Calculated properties

Compound	Space group	System	Method	Remark	E_f [eV]
MgZrTa2O8	#3	neutral Mg-on-Ta antisite defect (site 2 of 2), pure-element reservoirs, 24-atom supercell	r2SCAN+D3(BJ)	-	8.95
Co2PdNiTe6	#146	neutral vacant Co site (next to 1 Pd and 6 Te), pure-element reservoirs, 30-atom supercell	HSE06 hybrid DFT	doubtful: it includes the strain energy of another functional's geometry	-0.01
HfPt2S2Se4	#156	neutral vacant Se site (site 3 of 4), pure-element reservoirs, 36-atom supercell	optB88-vdW	doubtful: it includes the strain energy of another functional's geometry	1.81
La2Cu3ZnAl4	#115	neutral vacant Al site (site 3 of 3), pure-element reservoirs, 30-atom supercell	r2SCAN meta-GGA	-	1.88
In2CuAu3Sn3	P3m1	neutral In vacancy (4-fold site), 36-atom cell, from the pure elements	r2SCAN+SOC	doubtful: it includes the strain energy of another functional's geometry	0.82
Sc2TiGa9	#123	neutral vacant Ga site (site 2 of 4), pure-element reservoirs, 24-atom supercell	r2SCAN meta-GGA	-	0.57
Al5NP4	#82	neutral N-on-P antisite defect, pure-element reservoirs, 30-atom supercell	r2SCAN meta-GGA	-	-0.27
SrCuMnSe3	#11	neutral vacant Se site (next to 3 Mn), pure-element reservoirs, 24-atom supercell	PET-OMat-S (machine-learned potential)	-	1.12
ScNiF5	C2/c	neutral Ni vacancy, 28-atom cell, from the pure elements	WC	not the ground state; doubtful: it includes the strain energy of another functional's geometry	4.05
VMn2Se3	Pm	neutral Mn interstitial, 24-atom cell, from the pure elements	BEEF-vdW	doubtful: it includes the strain energy of another functional's geometry	0.69
MgPtAs	#216	neutral As-on-Pt antisite defect, pure-element reservoirs, 48-atom supercell	r2SCAN meta-GGA	doubtful	1.06
Ag4Al3	#146	neutral interstitial H atom, in the silver-rich limit, using a cell of 28 atoms	WC	doubtful: it includes the strain energy of another functional's geometry	0.64
HfIr2Zn	Fm-3m	neutral Ir vacancy, 32-atom cell, from the pure elements	LDA+SOC	doubtful: it includes the strain energy of another functional's geometry	1.88
PdSi2P3	Imm2	neutral Si interstitial, 30-atom cell, from the pure elements	optB88-vdW	doubtful: it includes the strain energy of another functional's geometry	2.99
WCl3Br	#71	neutral Cl-on-Br antisite defect, pure-element reservoirs, 30-atom supercell	HSE06+D3(BJ)	doubtful: it includes the strain energy of another functional's geometry	-0.18
Ir5Co4	#139	neutral interstitial N atom, pure-element reservoirs, 27-atom supercell	r2SCAN meta-GGA	not the ground state	1.42